Calculated properties

VMoN2 [P-6m2, No. 187], Ta atom occupying a vanadium lattice site (Ta_V), site fraction 1/9 by BEEF-vdW => DOS within ~0.4 eV of E_F 0.472 states/eV per atom
Sc6PtSn2 [P31m, No. 157], neutral Pt self-interstitial (Pt_i), calculated in a cell of 27 atoms by r2SCAN-L => DOS within ~0.4 eV of E_F 1.074 states/eV per atom
Nb10Si7 [P-31m, No. 162], neutral Si vacancy (V_Si) (6-fold site), calculated in a cell of 34 atoms by r2SCAN+SOC (remark: doubtful: the average over energy may be far from the value at the Fermi level itself, and can even change the other way) => DOS within ~0.4 eV of E_F 0.560 states/eV per atom
Fe6BGe2 [P-62m, No. 189] by PBEsol => DOS within ~0.4 eV of E_F 0.675 states/eV per atom, spin polarization ratio near the Fermi energy -45.30 %, largest local magnetic moment (spin contribution) 2.264 μB
2H-Ag, substitutional Na atom (Na_Ag), site fraction 1/36 by mBEEF => DOS within ~0.4 eV of E_F 0.266 states/eV per atom
TiCu2Al [Fm-3m, No. 225], Hg atom occupying an Al lattice site (Hg_Al), site fraction 1/8 by r2SCAN => DOS within ~0.4 eV of E_F 0.395 states/eV per atom
Ba2Ag3ZnAl4 [P-4m2, No. 115], neutral Zn antisite on the Al site (Zn_Al) (site 3 of 3), calculated in a cell of 30 atoms by r2SCAN+SOC => DOS within ~0.4 eV of E_F 0.500 states/eV per atom
CsRu2As2 [I4/mmm, No. 139] by LAK => DOS within ~0.4 eV of E_F 0.672 states/eV per atom
Sn5Si2Ge7 [R3m, No. 160], neutral Sn vacancy (V_Sn) (site 5 of 5), calculated in a cell of 42 atoms by HSE12s (remark: doubtful: a label or description may not fit the structure that was computed) => DOS within ~0.4 eV of E_F 0.167 states/eV per atom
TiNi2Si2 [I4/mmm] by WC => DOS within ~0.4 eV of E_F 0.683 states/eV per atom
Sc3Au2Ga4 [C2/m, No. 12], Zn atom occupying a Ga lattice site (Zn_Ga) (next to 1 Au and 2 Ga), site fraction 1/16 by r2SCAN => DOS within ~0.4 eV of E_F 0.446 states/eV per atom
Nb2Mo3N5 [P-6m2], neutral Mo vacancy (site 2 of 2), 40-atom cell by r2SCAN+SOC => DOS within ~0.4 eV of E_F 0.392 states/eV per atom